Relaxed structures from a DFT study of Co(acac)2 adsorbed on Co/Si-terminated CoSi(100) precovered with 6.4 Cl per nm²

They can include metastable forms and reference structures, such as a clean host or a free molecule. Learned potentials proposed many of the starting structures, and made any amorphous part.

A slab (C10Cl10Co65H14O4Si64, net moment 1.4 μB), relaxed in rev-vdW-DF2 with the first 64 atoms held:
167
Lattice="12.4992 0 0 0 12.4992 0 0 0 27.5" pbc="T T F"
Co 0 2.219 6
Co 6.25 2.219 6
Co 3.125 5.344 6
Co 9.374 5.344 6
Co 0 8.469 6
Co 6.25 8.469 6
Co 3.125 11.594 6
Co 9.374 11.594 6
Si 0.983 0 6.055
Si 7.232 0 6.055
Si 4.107 3.125 6.055
Si 10.357 3.125 6.055
Si 0.983 6.25 6.055
Si 7.232 6.25 6.055
Si 4.107 9.374 6.055
Si 10.357 9.374 6.055
Si 4.687 0.58 6.874
Si 10.937 0.58 6.874
Co 2.468 1.562 6.929
Co 8.718 1.562 6.929
Si 1.562 3.704 6.874
Si 7.812 3.704 6.874
Co 5.593 4.687 6.929
Co 11.842 4.687 6.929
Si 4.687 6.829 6.874
Si 10.937 6.829 6.874
Co 2.468 7.812 6.929
Co 8.718 7.812 6.929
Si 1.562 9.954 6.874
Si 7.812 9.954 6.874
Co 5.593 10.937 6.929
Co 11.842 10.937 6.929
Co 4.687 2.468 8.21
Co 10.937 2.468 8.21
Co 1.562 5.593 8.21
Co 7.812 5.593 8.21
Co 4.687 8.718 8.21
Co 10.937 8.718 8.21
Co 1.562 11.842 8.21
Co 7.812 11.842 8.21
Si 0.58 1.562 8.264
Si 6.829 1.562 8.264
Si 3.704 4.687 8.264
Si 9.954 4.687 8.264
Si 0.58 7.812 8.264
Si 6.829 7.812 8.264
Si 3.704 10.937 8.264
Si 9.954 10.937 8.264
Co 5.344 0 9.138
Co 11.594 0 9.138
Si 3.125 0.983 9.084
Si 9.374 0.983 9.084
Co 2.219 3.125 9.138
Co 8.469 3.125 9.138
Si 0 4.107 9.084
Si 6.25 4.107 9.084
Co 5.344 6.25 9.138
Co 11.594 6.25 9.138
Si 3.125 7.232 9.084
Si 9.374 7.232 9.084
Co 2.219 9.374 9.138
Co 8.469 9.374 9.138
Si 0 10.357 9.084
Si 6.25 10.357 9.084
Co 0.021 2.213 10.412
Co 6.273 2.214 10.412
Co 3.143 5.359 10.409
Co 9.392 5.358 10.411
Co 0.012 8.478 10.426
Co 6.261 8.477 10.426
Co 3.145 11.588 10.419
Co 9.395 11.589 10.42
Si 4.114 3.12 10.466
Si 10.363 3.12 10.467
Si 0.983 6.255 10.482
Si 7.233 6.254 10.484
Si 4.11 9.358 10.518
Si 10.36 9.359 10.518
Si 0.991 12.481 10.473
Si 7.242 12.481 10.474
Si 4.706 0.55 11.316
Si 10.954 0.55 11.32
Co 2.489 1.517 11.315
Co 8.739 1.517 11.319
Si 1.584 3.678 11.295
Si 7.836 3.678 11.3
Co 5.602 4.646 11.323
Co 11.85 4.646 11.322
Si 4.696 6.814 11.343
Si 10.944 6.814 11.343
Co 8.746 7.785 11.349
Si 1.572 9.926 11.331
Si 7.823 9.925 11.332
Co 5.596 10.927 11.341
Co 11.845 10.929 11.343
Co 2.497 7.785 11.351
Co 4.712 2.471 12.544
Co 10.961 2.473 12.549
Co 1.584 5.59 12.547
Co 7.835 5.592 12.554
Co 1.608 11.854 12.572
Co 7.858 11.852 12.573
Si 0.562 1.528 12.748
Co 4.732 8.737 12.664
Co 10.982 8.74 12.664
Si 6.812 1.526 12.75
Si 3.677 4.687 12.762
Si 9.927 4.685 12.769
Si 0.592 7.755 12.789
Si 6.843 7.753 12.791
Si 3.723 10.896 12.854
Si 9.974 10.899 12.859
Co 2.216 3.036 13.407
Co 8.465 3.031 13.416
Co 5.361 6.152 13.426
Co 11.613 6.151 13.423
Si 3.236 0.901 13.52
Si 9.485 0.904 13.532
Si 0.132 4.003 13.519
Si 6.38 4 13.518
Co 2.235 9.272 13.452
Co 8.486 9.269 13.454
Co 5.367 12.389 13.543
Si 0.091 10.301 13.559
Si 6.34 10.297 13.556
Co 11.618 12.394 13.55
Si 3.253 7.152 13.731
Si 9.51 7.155 13.733
Cl 2.525 1.841 15.395
Cl 8.767 1.824 15.42
Cl 5.612 4.818 15.412
Cl 11.892 4.834 15.422
Cl 1.159 9.725 15.448
Cl 7.397 9.713 15.449
Cl 5.551 0.184 15.681
Cl 11.817 0.207 15.688
Cl 2.708 6.685 15.729
Cl 8.996 6.708 15.756
H 4.576 8.448 17.347
H 8.32 3.941 17.447
H 3.685 0.005 17.713
H 12.309 5.146 18.341
C 4.998 8.262 18.349
H 11.643 3.475 18.393
H 7.368 6.927 18.364
H 2.075 12.184 18.441
C 8.158 4.328 18.467
C 6.522 6.251 18.479
C 5.231 6.787 18.506
H 5.925 8.837 18.455
C 3.019 0.231 18.56
H 0.656 1.579 18.565
C 2.798 1.713 18.633
C 1.507 2.254 18.634
C 6.764 4.876 18.557
O 4.161 6.078 18.633
O 3.875 2.421 18.694
C 1.273 3.629 18.723
O 5.837 3.985 18.667
Co 4.02 4.25 18.691
H 8.913 5.098 18.665
C 12.374 4.167 18.832
O 2.205 4.52 18.755
H 4.253 8.603 19.081
H 8.277 3.486 19.162
H 3.53 12.39 19.474
H 12.124 4.307 19.896

A slab (C10Cl10Co65H14O4Si64, net moment 1.4 μB), relaxed in rev-vdW-DF2 with the first 64 atoms held:
167
Lattice="12.4992 0 0 0 12.4992 0 0 0 27.5" pbc="T T F"
Co 0 2.219 6
Co 6.25 2.219 6
Co 3.125 5.344 6
Co 9.374 5.344 6
Co 0 8.469 6
Co 6.25 8.469 6
Co 3.125 11.594 6
Co 9.374 11.594 6
Si 0.983 0 6.055
Si 7.232 0 6.055
Si 4.107 3.125 6.055
Si 10.357 3.125 6.055
Si 0.983 6.25 6.055
Si 7.232 6.25 6.055
Si 4.107 9.374 6.055
Si 10.357 9.374 6.055
Si 4.687 0.58 6.874
Si 10.937 0.58 6.874
Co 2.468 1.562 6.929
Co 8.718 1.562 6.929
Si 1.562 3.704 6.874
Si 7.812 3.704 6.874
Co 5.593 4.687 6.929
Co 11.842 4.687 6.929
Si 4.687 6.829 6.874
Si 10.937 6.829 6.874
Co 2.468 7.812 6.929
Co 8.718 7.812 6.929
Si 1.562 9.954 6.874
Si 7.812 9.954 6.874
Co 5.593 10.937 6.929
Co 11.842 10.937 6.929
Co 4.687 2.468 8.21
Co 10.937 2.468 8.21
Co 1.562 5.593 8.21
Co 7.812 5.593 8.21
Co 4.687 8.718 8.21
Co 10.937 8.718 8.21
Co 1.562 11.842 8.21
Co 7.812 11.842 8.21
Si 0.58 1.562 8.264
Si 6.829 1.562 8.264
Si 3.704 4.687 8.264
Si 9.954 4.687 8.264
Si 0.58 7.812 8.264
Si 6.829 7.812 8.264
Si 3.704 10.937 8.264
Si 9.954 10.937 8.264
Co 5.344 0 9.138
Co 11.594 0 9.138
Si 3.125 0.983 9.084
Si 9.374 0.983 9.084
Co 2.219 3.125 9.138
Co 8.469 3.125 9.138
Si 0 4.107 9.084
Si 6.25 4.107 9.084
Co 5.344 6.25 9.138
Co 11.594 6.25 9.138
Si 3.125 7.232 9.084
Si 9.374 7.232 9.084
Co 2.219 9.374 9.138
Co 8.469 9.374 9.138
Si 0 10.357 9.084
Si 6.25 10.357 9.084
Co 0.022 2.213 10.411
Co 6.273 2.212 10.409
Co 3.141 5.362 10.409
Co 9.394 5.357 10.409
Co 0.01 8.479 10.429
Co 6.261 8.477 10.426
Co 3.144 11.589 10.42
Co 9.397 11.588 10.422
Si 4.114 3.122 10.463
Si 10.364 3.119 10.468
Si 0.982 6.257 10.485
Si 7.233 6.253 10.48
Si 4.109 9.359 10.517
Si 10.359 9.359 10.525
Si 0.991 12.482 10.474
Si 7.243 12.479 10.473
Si 10.957 0.548 11.322
Si 4.708 0.55 11.316
Co 2.493 1.52 11.311
Co 8.741 1.513 11.316
Si 1.584 3.683 11.293
Si 7.833 3.676 11.294
Co 5.599 4.647 11.32
Co 11.853 4.645 11.326
Si 4.692 6.813 11.343
Si 10.946 6.813 11.346
Si 1.571 9.928 11.334
Si 7.826 9.923 11.333
Co 5.595 10.928 11.34
Co 2.492 7.789 11.351
Co 8.747 7.782 11.352
Co 11.843 10.926 11.352
Co 4.716 2.475 12.54
Co 10.966 2.469 12.548
Co 7.831 5.585 12.543
Co 1.586 5.596 12.553
Co 7.857 11.848 12.573
Co 1.609 11.86 12.573
Si 0.574 1.539 12.746
Si 6.813 1.527 12.744
Co 4.724 8.737 12.66
Co 10.98 8.738 12.673
Si 3.679 4.694 12.761
Si 9.929 4.68 12.76
Si 6.835 7.75 12.779
Si 0.592 7.754 12.799
Si 3.724 10.897 12.857
Si 9.972 10.897 12.888
Co 2.226 3.042 13.4
Co 8.466 3.031 13.405
Co 5.36 6.149 13.428
Co 11.608 6.148 13.431
Si 3.241 0.904 13.51
Si 9.478 0.898 13.521
Si 0.141 4.009 13.531
Si 6.38 4.001 13.522
Co 2.231 9.275 13.458
Co 8.479 9.26 13.46
Si 6.331 10.296 13.543
Co 5.371 12.392 13.541
Co 11.62 12.414 13.547
Si 0.09 10.312 13.558
Si 9.493 7.139 13.721
Si 3.254 7.156 13.74
Cl 2.591 1.889 15.388
Cl 8.778 1.862 15.403
Cl 5.625 4.808 15.427
Cl 11.897 4.822 15.437
Cl 7.345 9.666 15.445
Cl 1.15 9.761 15.451
Cl 11.927 0.566 15.649
Cl 5.598 0.21 15.684
Cl 8.875 6.56 15.682
Cl 2.744 6.733 15.766
H 10.434 8.919 16.495
H 3.85 10.96 17.359
C 10.148 9.134 17.538
H 1.767 4.104 17.632
H 9.104 8.836 17.676
C 10.37 10.59 17.808
H 8.285 11.107 17.805
O 11.607 10.921 17.931
C 9.299 11.486 17.925
Co 12.264 0.146 18.036
H 7.391 0.85 18.096
O 1.415 11.812 18.065
H 10.805 8.53 18.178
C 9.471 0.322 18.308
O 0.456 1.846 18.32
C 2.555 12.354 18.322
O 10.614 0.898 18.441
C 3.703 11.388 18.363
C 2.744 1.225 18.53
C 1.694 2.154 18.488
H 8.492 2.224 18.463
C 1.963 3.627 18.606
C 8.278 1.167 18.662
H 3.756 1.592 18.689
H 4.635 11.872 18.675
H 3 3.832 18.895
H 3.459 10.559 19.043
H 1.272 4.078 19.332
H 8.064 1.058 19.738

A slab (C10Cl10Co65H14O4Si64, net moment 0.7 μB), relaxed in rev-vdW-DF2 with the first 64 atoms held:
167
Lattice="12.4992 0 0 0 12.4992 0 0 0 27.5" pbc="T T F"
Co 0 2.219 6
Co 6.25 2.219 6
Co 3.125 5.344 6
Co 9.374 5.344 6
Co 0 8.469 6
Co 6.25 8.469 6
Co 3.125 11.594 6
Co 9.374 11.594 6
Si 0.983 0 6.055
Si 7.232 0 6.055
Si 4.107 3.125 6.055
Si 10.357 3.125 6.055
Si 0.983 6.25 6.055
Si 7.232 6.25 6.055
Si 4.107 9.374 6.055
Si 10.357 9.374 6.055
Si 4.687 0.58 6.874
Si 10.937 0.58 6.874
Co 2.468 1.562 6.929
Co 8.718 1.562 6.929
Si 1.562 3.704 6.874
Si 7.812 3.704 6.874
Co 5.593 4.687 6.929
Co 11.842 4.687 6.929
Si 4.687 6.829 6.874
Si 10.937 6.829 6.874
Co 2.468 7.812 6.929
Co 8.718 7.812 6.929
Si 1.562 9.954 6.874
Si 7.812 9.954 6.874
Co 5.593 10.937 6.929
Co 11.842 10.937 6.929
Co 4.687 2.468 8.21
Co 10.937 2.468 8.21
Co 1.562 5.593 8.21
Co 7.812 5.593 8.21
Co 4.687 8.718 8.21
Co 10.937 8.718 8.21
Co 1.562 11.842 8.21
Co 7.812 11.842 8.21
Si 0.58 1.562 8.264
Si 6.829 1.562 8.264
Si 3.704 4.687 8.264
Si 9.954 4.687 8.264
Si 0.58 7.812 8.264
Si 6.829 7.812 8.264
Si 3.704 10.937 8.264
Si 9.954 10.937 8.264
Co 5.344 0 9.138
Co 11.594 0 9.138
Si 3.125 0.983 9.084
Si 9.374 0.983 9.084
Co 2.219 3.125 9.138
Co 8.469 3.125 9.138
Si 0 4.107 9.084
Si 6.25 4.107 9.084
Co 5.344 6.25 9.138
Co 11.594 6.25 9.138
Si 3.125 7.232 9.084
Si 9.374 7.232 9.084
Co 2.219 9.374 9.138
Co 8.469 9.374 9.138
Si 0 10.357 9.084
Si 6.25 10.357 9.084
Co 0.023 2.231 10.416
Co 6.29 2.231 10.425
Co 3.136 5.34 10.41
Co 9.394 5.33 10.429
Co 0.014 8.465 10.421
Co 6.233 8.454 10.433
Co 3.146 11.59 10.411
Co 9.39 11.609 10.429
Si 0.993 0.009 10.47
Si 7.241 0 10.505
Si 4.125 3.112 10.471
Si 10.369 3.114 10.495
Si 0.98 6.249 10.471
Si 7.235 6.24 10.47
Si 4.11 9.354 10.524
Si 10.352 9.388 10.471
Si 4.716 0.533 11.314
Si 10.961 0.556 11.334
Co 2.474 1.55 11.311
Si 1.594 3.664 11.295
Si 7.853 3.676 11.329
Si 4.674 6.783 11.312
Si 10.953 6.81 11.311
Co 2.464 7.793 11.345
Co 8.754 7.784 11.299
Si 1.586 9.947 11.286
Si 7.774 9.953 11.33
Co 5.617 10.909 11.301
Co 11.854 10.946 11.303
Co 8.737 1.556 11.387
Co 5.596 4.666 11.386
Co 11.82 4.685 11.42
Co 4.735 2.434 12.549
Co 1.529 5.552 12.538
Co 10.995 2.43 12.59
Co 7.817 5.604 12.57
Co 10.936 8.717 12.553
Co 1.629 11.866 12.565
Co 7.897 11.882 12.637
Si 3.663 4.68 12.745
Si 6.843 7.82 12.673
Co 4.583 8.543 12.687
Si 9.93 4.658 12.783
Si 0.579 7.759 12.794
Si 3.761 10.843 12.751
Si 9.984 10.904 12.822
Si 0.601 1.477 12.87
Si 6.848 1.523 12.852
Co 8.43 9.34 13.418
Si 0.088 10.259 13.383
Si 3.215 0.886 13.492
Co 2.283 2.982 13.495
Si 0.154 3.926 13.488
Si 6.36 3.974 13.494
Co 5.308 6.213 13.525
Si 9.387 7.141 13.489
Co 2.154 9.302 13.457
Co 5.378 12.345 13.47
Si 9.507 0.895 13.577
Co 8.483 3.061 13.591
Co 11.535 6.267 13.625
Co 11.645 12.302 13.591
Si 2.956 7.036 13.696
Si 6.789 10.713 14.214
Cl 5.3 8.07 14.861
Cl 4.161 0.22 15.389
Cl 11.854 4.496 15.381
Cl 5.58 4.756 15.382
Cl 11.894 7.609 15.368
Cl 8.65 8.139 15.352
Cl 2.647 3.271 15.609
O 8.827 3.266 15.605
Cl 2.107 9.91 15.586
Co 9.063 1.398 15.739
Cl 2.597 6.573 15.712
C 11.584 12.019 15.695
H 8.374 5.809 15.947
H 12.451 11.389 15.928
C 11.784 0.889 16.128
O 10.854 1.752 16.128
H 1.422 0.775 16.329
O 7.243 1.192 16.273
Cl 6.574 10.572 16.301
C 10.359 11.498 16.287
O 9.277 12.15 16.314
H 10.886 9.431 16.517
C 8.3 3.845 16.667
C 0.555 1.226 16.831
H 0.69 2.306 16.929
C 8.675 5.267 16.853
H 9.766 5.377 16.946
C 10.423 10.246 17.092
C 6.823 1.962 17.202
H 9.426 9.958 17.441
H 4.709 2.01 17.502
C 7.429 3.199 17.526
H 8.17 5.717 17.715
H 0.498 0.775 17.839
H 5.477 0.456 17.931
C 5.599 1.545 17.961
H 11.082 10.432 17.958
H 7.051 3.753 18.383
H 5.662 1.898 18.999

A slab (C10Cl10Co65H14O4Si64, net moment 1.5 μB), relaxed in rev-vdW-DF2 with the first 64 atoms held:
167
Lattice="12.4992 0 0 0 12.4992 0 0 0 27.5" pbc="T T F"
Co 0 2.219 6
Co 6.25 2.219 6
Co 3.125 5.344 6
Co 9.374 5.344 6
Co 0 8.469 6
Co 6.25 8.469 6
Co 3.125 11.594 6
Co 9.374 11.594 6
Si 0.983 0 6.055
Si 7.232 0 6.055
Si 4.107 3.125 6.055
Si 10.357 3.125 6.055
Si 0.983 6.25 6.055
Si 7.232 6.25 6.055
Si 4.107 9.374 6.055
Si 10.357 9.374 6.055
Si 4.687 0.58 6.874
Si 10.937 0.58 6.874
Co 2.468 1.562 6.929
Co 8.718 1.562 6.929
Si 1.562 3.704 6.874
Si 7.812 3.704 6.874
Co 5.593 4.687 6.929
Co 11.842 4.687 6.929
Si 4.687 6.829 6.874
Si 10.937 6.829 6.874
Co 2.468 7.812 6.929
Co 8.718 7.812 6.929
Si 1.562 9.954 6.874
Si 7.812 9.954 6.874
Co 5.593 10.937 6.929
Co 11.842 10.937 6.929
Co 4.687 2.468 8.21
Co 10.937 2.468 8.21
Co 1.562 5.593 8.21
Co 7.812 5.593 8.21
Co 4.687 8.718 8.21
Co 10.937 8.718 8.21
Co 1.562 11.842 8.21
Co 7.812 11.842 8.21
Si 0.58 1.562 8.264
Si 6.829 1.562 8.264
Si 3.704 4.687 8.264
Si 9.954 4.687 8.264
Si 0.58 7.812 8.264
Si 6.829 7.812 8.264
Si 3.704 10.937 8.264
Si 9.954 10.937 8.264
Co 5.344 0 9.138
Co 11.594 0 9.138
Si 3.125 0.983 9.084
Si 9.374 0.983 9.084
Co 2.219 3.125 9.138
Co 8.469 3.125 9.138
Si 0 4.107 9.084
Si 6.25 4.107 9.084
Co 5.344 6.25 9.138
Co 11.594 6.25 9.138
Si 3.125 7.232 9.084
Si 9.374 7.232 9.084
Co 2.219 9.374 9.138
Co 8.469 9.374 9.138
Si 0 10.357 9.084
Si 6.25 10.357 9.084
Co 0.023 2.213 10.413
Co 6.271 2.214 10.412
Co 3.143 5.357 10.411
Co 9.392 5.357 10.411
Co 0.01 8.475 10.424
Co 6.263 8.477 10.426
Co 3.145 11.591 10.419
Co 9.395 11.589 10.422
Si 4.114 3.121 10.468
Si 10.364 3.119 10.471
Si 0.984 6.251 10.483
Si 7.234 6.254 10.484
Si 4.112 9.358 10.516
Si 10.358 9.358 10.518
Si 0.992 12.486 10.471
Si 7.241 12.482 10.473
Si 4.706 0.552 11.319
Si 10.957 0.55 11.321
Co 2.49 1.521 11.318
Co 8.739 1.517 11.317
Si 1.586 3.677 11.301
Si 7.833 3.68 11.297
Co 5.602 4.647 11.324
Co 11.853 4.643 11.326
Si 4.696 6.812 11.345
Si 10.944 6.81 11.344
Co 2.498 7.782 11.342
Co 8.746 7.785 11.349
Si 1.573 9.928 11.319
Si 7.823 9.924 11.333
Co 5.596 10.928 11.34
Co 11.842 10.927 11.339
Co 4.712 2.475 12.55
Co 10.966 2.469 12.555
Co 1.589 5.593 12.553
Co 7.836 5.593 12.553
Co 1.608 11.856 12.565
Co 7.853 11.852 12.572
Si 6.81 1.527 12.748
Co 4.733 8.739 12.66
Co 10.98 8.735 12.661
Si 0.567 1.525 12.758
Si 3.681 4.686 12.77
Si 9.929 4.685 12.767
Si 0.592 7.749 12.783
Si 6.843 7.753 12.789
Si 3.726 10.903 12.847
Si 9.968 10.896 12.866
Co 2.218 3.036 13.42
Co 8.464 3.037 13.408
Co 11.614 6.147 13.426
Co 5.362 6.151 13.43
Co 2.245 9.269 13.424
Si 3.235 0.906 13.532
Si 9.478 0.899 13.519
Si 0.136 4.007 13.526
Si 6.381 4.007 13.528
Co 8.485 9.265 13.457
Si 0.083 10.298 13.521
Co 5.364 12.39 13.543
Si 6.34 10.299 13.558
Co 11.611 12.39 13.551
Si 3.259 7.155 13.735
Si 9.508 7.151 13.739
Cl 2.525 1.826 15.419
Cl 8.764 1.86 15.4
Cl 5.651 4.833 15.434
Cl 11.894 4.838 15.438
Cl 1.186 9.748 15.383
Cl 7.399 9.723 15.449
Cl 5.523 0.166 15.694
Cl 11.858 0.292 15.714
Cl 2.742 6.743 15.767
Cl 8.998 6.714 15.764
H 11.818 7.618 17.056
H 3.834 11.252 17.504
H 7.602 12.428 17.616
O 11.666 10.177 17.986
C 11.997 7.853 18.119
Co 11.957 12.008 18.09
H 0.212 3.797 18.152
C 0.032 9.253 18.217
O 1.3 11.85 18.221
O 10.117 12.119 18.289
C 9.423 0.693 18.433
C 1.965 10.763 18.404
C 7.94 0.472 18.511
O 12.248 1.297 18.515
C 9.972 1.978 18.539
H 0.204 7.117 18.523
C 1.39 9.486 18.471
C 3.452 10.944 18.492
H 7.388 1.416 18.587
C 11.351 2.212 18.607
H 9.295 2.826 18.635
H 11.028 7.781 18.631
H 2.043 8.63 18.626
H 11.11 4.359 18.738
H 3.959 10.021 18.797
C 11.888 3.595 18.852
H 3.69 11.758 19.191
H 7.712 12.34 19.383
H 12.302 3.65 19.872

A slab (C10Cl10Co65H14O4Si64, net moment 1.3 μB), relaxed in rev-vdW-DF2 with the first 64 atoms held:
167
Lattice="12.4992 0 0 0 12.4992 0 0 0 32.5" pbc="T T F"
Co 0 2.219 6
Co 6.25 2.219 6
Co 3.125 5.344 6
Co 9.374 5.344 6
Co 0 8.469 6
Co 6.25 8.469 6
Co 3.125 11.594 6
Co 9.374 11.594 6
Si 0.983 0 6.055
Si 7.232 0 6.055
Si 4.107 3.125 6.055
Si 10.357 3.125 6.055
Si 0.983 6.25 6.055
Si 7.232 6.25 6.055
Si 4.107 9.374 6.055
Si 10.357 9.374 6.055
Si 4.687 0.58 6.874
Si 10.937 0.58 6.874
Co 2.468 1.562 6.929
Co 8.718 1.562 6.929
Si 1.562 3.704 6.874
Si 7.812 3.704 6.874
Co 5.593 4.687 6.929
Co 11.842 4.687 6.929
Si 4.687 6.829 6.874
Si 10.937 6.829 6.874
Co 2.468 7.812 6.929
Co 8.718 7.812 6.929
Si 1.562 9.954 6.874
Si 7.812 9.954 6.874
Co 5.593 10.937 6.929
Co 11.842 10.937 6.929
Co 4.687 2.468 8.21
Co 10.937 2.468 8.21
Co 1.562 5.593 8.21
Co 7.812 5.593 8.21
Co 4.687 8.718 8.21
Co 10.937 8.718 8.21
Co 1.562 11.842 8.21
Co 7.812 11.842 8.21
Si 0.58 1.562 8.264
Si 6.829 1.562 8.264
Si 3.704 4.687 8.264
Si 9.954 4.687 8.264
Si 0.58 7.812 8.264
Si 6.829 7.812 8.264
Si 3.704 10.937 8.264
Si 9.954 10.937 8.264
Co 5.344 0 9.139
Co 11.594 0 9.139
Si 3.125 0.983 9.084
Si 9.374 0.983 9.084
Co 2.219 3.125 9.139
Co 8.469 3.125 9.139
Si 0 4.107 9.084
Si 6.25 4.107 9.084
Co 5.344 6.25 9.139
Co 11.594 6.25 9.139
Si 3.125 7.232 9.084
Si 9.374 7.232 9.084
Co 2.219 9.374 9.139
Co 8.469 9.374 9.139
Si 0 10.357 9.084
Si 6.25 10.357 9.084
Co 0.022 2.214 10.412
Co 6.271 2.214 10.412
Co 3.143 5.358 10.411
Co 9.393 5.358 10.41
Co 0.011 8.476 10.426
Co 6.262 8.477 10.425
Co 3.146 11.589 10.418
Co 9.394 11.588 10.419
Si 4.114 3.121 10.468
Si 10.363 3.12 10.469
Si 0.984 6.253 10.484
Si 7.234 6.254 10.484
Si 4.111 9.358 10.517
Si 10.36 9.357 10.518
Si 0.992 12.483 10.472
Si 7.241 12.482 10.473
Si 4.705 0.552 11.318
Si 10.954 0.551 11.318
Co 2.489 1.519 11.318
Co 8.738 1.518 11.318
Si 1.585 3.678 11.301
Si 7.834 3.678 11.3
Co 5.601 4.646 11.324
Co 11.851 4.646 11.325
Si 4.695 6.812 11.345
Si 10.946 6.813 11.345
Co 2.498 7.784 11.349
Si 1.573 9.926 11.326
Si 7.822 9.925 11.331
Co 5.597 10.929 11.339
Co 11.845 10.927 11.338
Co 8.748 7.784 11.35
Co 4.711 2.473 12.55
Co 10.962 2.472 12.55
Co 1.586 5.59 12.553
Co 7.835 5.589 12.55
Co 1.609 11.854 12.568
Co 7.856 11.853 12.571
Si 6.812 1.529 12.749
Co 4.734 8.739 12.661
Co 10.984 8.74 12.666
Si 0.562 1.526 12.75
Si 3.678 4.685 12.769
Si 9.928 4.685 12.769
Si 0.595 7.753 12.791
Si 6.843 7.754 12.787
Si 3.726 10.9 12.848
Si 9.97 10.899 12.85
Co 2.214 3.033 13.418
Co 8.465 3.033 13.415
Co 5.364 6.151 13.427
Co 11.612 6.152 13.429
Co 2.242 9.272 13.442
Si 3.234 0.904 13.532
Si 9.483 0.903 13.531
Si 0.131 4.007 13.53
Si 6.382 4.005 13.53
Co 8.487 9.27 13.451
Si 0.095 10.298 13.546
Co 5.366 12.391 13.543
Co 11.615 12.386 13.541
Si 6.34 10.299 13.559
Si 3.261 7.157 13.739
Si 9.507 7.153 13.733
Cl 2.513 1.817 15.413
Cl 8.768 1.823 15.411
Cl 5.642 4.829 15.426
Cl 11.895 4.837 15.433
Cl 7.405 9.726 15.439
Cl 1.205 9.756 15.435
Cl 5.536 0.175 15.676
Cl 11.769 0.152 15.685
Cl 8.949 6.692 15.735
Cl 2.736 6.717 15.751
H 0.173 7.94 17.373
H 11.029 7.268 17.541
H 12.377 10.291 17.856
C 11.918 7.61 18.096
H 0.023 0.093 18.493
H 12.295 6.751 18.667
C 11.824 10.048 18.762
H 10.867 0.541 18.992
C 11.515 8.711 19.032
C 11.786 0.017 19.301
C 11.447 11.089 19.614
O 10.858 8.323 20.075
H 12.159 0.516 20.206
O 10.779 10.923 20.709
Co 10.146 9.356 21.405
O 9.486 7.783 22.093
H 7.848 5.784 22.525
O 9.425 10.391 22.744
C 8.745 7.627 23.134
C 8.342 6.206 23.412
H 9.241 5.599 23.595
C 8.694 10.003 23.731
C 8.329 8.674 23.964
H 7.577 11.79 24.087
H 7.672 6.13 24.275
C 8.235 11.105 24.644
H 7.698 8.445 24.82
H 9.102 11.694 24.978
H 7.694 10.716 25.514
